DFT results

HSE06 fit to orders gives LiFe2CrV2O8 (P43212, no. 96) (transition: Curie) a mean-field Curie temperature by the fit to orders in HSE06 of 489 K, a Curie-Weiss temperature by the fit to orders in HSE06 of -498 K, a magnon bandwidth by the fit to orders in HSE06 of 100 meV and a spin-wave stiffness by the fit to orders in HSE06 of 735 meV Å².
HSE06 fit to orders gives ilmenite-type NiMnO3 (transition: Curie) a mean-field Curie temperature by the fit to orders in HSE06 of 296 K, a Curie-Weiss temperature by the fit to orders in HSE06 of -225 K, a magnon bandwidth by the fit to orders in HSE06 of 78 meV and a spin-wave stiffness by the fit to orders in HSE06 of 554 meV Å².